Calculated properties

Formula; Symmetry; Functional; Volume [Å³ per atom]
Nb₂V₂O₇F₅; P1; r2SCAN+rVV10; 13.4